Computed values

[HSE06] an N vacancy near the interface of Si3N4 on the polar faces of Al0.25Ga0.75N, 0.8 Å into the Al0.25Ga0.75N from interface 2, the N face, (000-1), of Al0.25Ga0.75N against Si3N4, at a site bonded to 3 Ga + 1 Si (remark: one site in one model): M_tot (spin) for charge state -2 = 1 μ_B, shortest Si-Ga distance across the vacancy in charge state -2 = 2.36 angstrom, largest atomic Hirshfeld spin population, on Ga, charge state -2 = 0.26 μ_B
[CCSD(T)//ωB97X-D3(BJ)] gaseous CH2FCH2F, name: 1,2-difluoroethane (remark: not checked against measurements; the ion is at best metastable; a dipole-bound anion wouldn't show in this basis): EA (adiabatic, anion made up of loosely associated fragments) = -0.70 eV
[r2SCAN+rVV10] Gd-doped wurtzite AlN with Gd on 16.7% of cation sites, relaxed lattice parameters and positions (zero stress), one Al40Gd8N48 SQS, no configurational averaging: crystallographic density = 4.521 g cm⁻³, effective polar phonon frequency (⊥ c) = 589 1/cm, effective polar phonon frequency (∥ c) = 519 1/cm
[DD-RSH-CAM] cuprite (Cu2O), Ba on the Cu site (BaCu): nearest-neighbour Ba–O distance, charge state +1 = 2.44 angstrom, Ba off-site displacement, q = +1 = 0.75 angstrom
[optB88-vdW//r2SCAN+rVV10] clean TiN(100), reaction [CH3O]* + Ru(PhEt)(Et-chd) → [CH3O]Ru(PhEt)* + Et-chd (Ru(PhEt)(Et-chd) = (1-ethyl-1,4-cyclohexadiene)(ethylbenzene)ruthenium) at a full inhibitor layer of trimethoxy(propyl)silane (bound by Si(nPr)(OMe)3 → SiC5H13O2* + CH3O*; 1.7 per nm²), less one molecule per cell,, 1.78 nm² supercell (remark: not checked against measurements; a spectator ligand has slipped on or left its metal): ΔE, separated reactants → adsorbed products = 0.91 eV
[rev-vdW-DF2//r2SCAN+rVV10] pristine Mo(110), bis(ethylcyclopentadienyl)ruthenium adsorbed on a full inhibitor layer of aniline (bound by aniline → C6H6N* + ½ H2; 2.6 per nm²), 1.54 nm² supercell (remark: not checked against measurements): ΔE_ads for the molecularly adsorbed state (negative = stable) = -0.69 eV
[scalar-relativistic r2SCAN] two-atom system of uncharged N and Ir in free space, putative electronic ground state: energy of the highest occupied orbital at an internuclear distance of 0.5 Å = -4.19 eV, energy of the highest occupied orbital at an internuclear distance of 0.6 Å = -3.42 eV, energy of the highest occupied orbital at an internuclear distance of 0.7 Å = -3.58 eV, energy of the highest occupied orbital at an internuclear distance of 0.8 Å = -4.15 eV, energy of the highest occupied orbital at an internuclear distance of 0.9 Å = -4.55 eV, energy of the highest occupied orbital at an internuclear distance of 1 Å = -4.94 eV
[ωB97X-D3(BJ)] transition state for the gas-phase ligand-exchange reaction SiHCl3 + Al(C2H5)3 → SiCl3CH2CH3 + AlH(C2H5)2, reaction path with 2S+1 = 1: forming Al–H bond length = 1.73 angstrom, Mayer bond order between the bond-forming Al and H atoms = 0.38
[r2SCAN] Ti-doped wurtzite Al0.75Sc0.25N with Ti on 18.8% of cation sites and charge-compensating vacancies on 6.25% of cation sites, relaxed lattice parameters and positions (zero stress), one Al24Sc12Ti9N48 SQS, no configurational averaging: c-axis longitudinal speed of sound under open-circuit conditions = 7.49 km/s
[r2SCAN-D4/SMD//B3LYP-D4 with no outer waters] aqueous conversion of [Co(C3H5NO2S)(H2O)3] (octahedral, quartet, ligand bound by 1 amine N, 1 carboxyl O and 1 thiol S) to [Co(C3H5NO2S)(H2O)4] (octahedral, quartet, ligand bound by 1 amine N and 1 thiol S), balanced by liquid water; ligand, in any protonation state: L-cysteinate (remark: not checked against measurements): standard Gibbs energy change (ΔG°, 25 °C) = 14.9 kJ mol⁻¹
[HISS] wurtzite GaN in P63mc, Ru on Ga's site, net spin 3 μB at charge 0 and 4 μB at charge -1, in a metastable form at charge 0 (remark: a lower electronic state was found; the spin is unsure; such barriers missed their lab check, and real ones can be far lower): classical electron trapping barrier from configuration-coordinate potential energy curves, defect charge 0 before capture = 0.13 eV, nonradiative electron capture barrier in the Marcus approximation, charge state 0 before capture = 0.15 eV, ΔEb for h⁺ capture (Marcus), initial charge state -1 = 1.06 eV
[PBEsol] self-diffusion along a grain boundary in fcc Au (Σ9 symmetric tilt, plane (221), axis [1-10]) (remark: the same calculation in r2SCAN missed its lab check): Arrhenius activation energy for diffusion along [1-10], including any point-defect formation term = 0.85 eV, Arrhenius activation energy for diffusion along [11-4], including any point-defect formation term = 0.91 eV, change in diffusion activation energy from bulk to boundary (direction of lowest activation energy) = -0.43 eV
[r2SCAN] alpha-Al2O3, Hg on the Al site (HgAl), defect charge of -1: average partial charge from Bader analysis of 3 oxygen atoms 4.2 Å away from the defect center = -1.66 e, Bader partial charge q on one oxygen atom lying 4.3 Å from the defect center = -1.67 e
[HSE06] C in Fd-3m, As–vacancy pair (VC–AsC), in the lowest-energy configuration along its migration path (remark: depends on the cell's size; a rival form or path lies close; the same calculation in r2SCAN missed its lab check): lowest principal elastic dipole moment at charge -1 and EF = Ev (positive sign: defect expands the lattice) = -20.2 eV, intermediate principal double-force moment of the defect (elastic dipole, positive = expansive), charge -1, Fermi level at the top of the valence band = 31.7 eV, maximum principal elastic dipole, charge -1, EF − E_VBM = 0 (positive for expansion) = 31.7 eV
[ωB97M-V//r2SCAN+rVV10] (01-12)-oriented InF3 surface, reaction In* + 3 F* + 2 Ga(NMe2)3(g) → In vacancy + InF(NMe2)2(g) + 2 GaF(NMe2)2(g) at a top In atom (originally bonded to 6 F), 1.17 nm² surface cell (remark: r2SCAN+rVV10 missed its lab check on which materials etch): net reaction energy per atom removed = 4.44 eV
[PBEsol] Te-doped polar orthorhombic HfO2 (Pca2₁) with Te on 3.12% of cation sites, relaxed lattice parameters and positions (zero stress), one Hf31TeO64 SQS, no configurational averaging (remark: not checked against measurements): lattice constant a = 5.240 angstrom, b = 5.026 angstrom, c-axis lattice parameter = 5.048 angstrom